r²SCAN+U predicts that LiCrTcO₄ (Cmc2₁, #36) has an enthalpy of formation of -2.12 eV per atom.

r²SCAN+rVV10 predicts that CsNaCoO₃ (P2₁, #4) has an enthalpy of formation of -1.49 eV per atom.

DFT-r2SCAN gives ScPd₂Si₂ (I4/mmm, #139) an enthalpy of formation of -0.84 eV per atom.

DFT-r2SCAN predicts that ZrTi2N (C2221) has an enthalpy of formation of -1.07 eV per atom.

DFT-r2SCAN gives Tl₂Pt₃S₄ (Fmmm, #69) an enthalpy of formation of -0.45 eV per atom.

r²SCAN+rVV10 predicts that BaInAlSe₄ (Ama2, #40) has an enthalpy of formation of -1.38 eV per atom.

r²SCANh predicts that RbMgF₃ (R3̄, #148) has an enthalpy of formation of -3.48 eV per atom.

DFT-r2SCAN predicts that Y4RhSi3 (C2/m) has an enthalpy of formation of -0.83 eV per atom.

DFT-HSE06 gives ordered TlHg₀.₅Zn₀.₅F₃ (R3̄, #148) an enthalpy of formation of -1.92 eV per atom.

DFT-r2SCAN predicts that Ba₃Bi₂TeO₉ (C2, #5) has an enthalpy of formation of -2.08 eV per atom.

DFT-PBE gives Li2WO4-IV (C2/c) an enthalpy of formation of -2.23 eV per atom. Experimentally, Li2WO4 (R-3) has a formation enthalpy of -1603 kJ/mol.

DFT-r2SCAN gives TaNiOs₂ (C2/m, #12) an enthalpy of formation of -0.24 eV per atom.

DFT-HSE06 gives NaLiWO₄ (R3̄, #148) an enthalpy of formation of -2.22 eV per atom.

DFT-r2SCAN gives Li6YScO6 (R3) an enthalpy of formation of -2.63 eV per atom.

DFT-r2SCAN predicts that KAu₄Ga₄ (I422, #97) has an enthalpy of formation of -0.34 eV per atom.

r²SCAN+rVV10 gives Pb₃(CO₃)₂(OH)₂ (C2, #5) an enthalpy of formation of -1.43 eV per atom.

DFT-r2SCAN gives Cs₇Fe₄As₄Cl₅ (P4/mmm, #123) an enthalpy of formation of -1.31 eV per atom.

DFT (LDA) gives NaFe₄S₄ (Cmmm, #65) an enthalpy of formation of -0.71 eV per atom.

r²SCAN+rVV10 gives PbNb(BF4)F6 (P1) an enthalpy of formation of -3.12 eV per atom.

HSEsol predicts that ordered Cs₀.₈Rb₀.₂Au (P4/m, #83) has an enthalpy of formation of -0.16 eV per atom.

r²SCAN+rVV10 predicts that KIr₃Te₆ (R3̄, #148) (spin polarization neglected) has an enthalpy of formation of -0.37 eV per atom.

DFT-r2SCAN gives Ag₃Co₄O₈ (R3̄m, #166) an enthalpy of formation of -0.97 eV per atom.

r²SCAN+rVV10 predicts that HgPt₂I₆ (P1̄, #2) has an enthalpy of formation of -0.17 eV per atom.

DFT-r2SCAN gives Li₁₁BiO₈ (C2/c, #15) an enthalpy of formation of -1.85 eV per atom.

DFT-PBE gives CrVO₃ (R3c, #161) an enthalpy of formation of -2.11 eV per atom.

DFT-PBE predicts that CaP2O3N2 (Pmc21) has an enthalpy of formation of -1.77 eV per atom.

DFT-PBE gives CrHf₂O₅ (C2/m, #12) an enthalpy of formation of -2.84 eV per atom.

DFT-r2SCAN predicts that MnCoP (P6̄2m, #189) has an enthalpy of formation of -0.61 eV per atom.

DFT-r2SCAN predicts that ordered Mg₀.₄Zn₁.₆IrPt (P4/mmm, #123) has an enthalpy of formation of -0.46 eV per atom.

rev-vdW-DF2 predicts that SnH₄ (I4/mmm, #139) has an enthalpy of formation of 0.42 eV per atom.

r²SCAN+rVV10 predicts that Rb₃Cu₂Sn₂Cl₁₃ (Pmm2, #25) has an enthalpy of formation of -1.49 eV per atom.

r²SCAN+rVV10 gives KTlAg₂Se₂ (P2₁/m, #11) an enthalpy of formation of -0.55 eV per atom.